Simulation summary

We ran r²SCAN on PtBaAs (P-6m2, #187) and found that its phonon-limited resistivity at 300 K is 54.6 μΩ cm.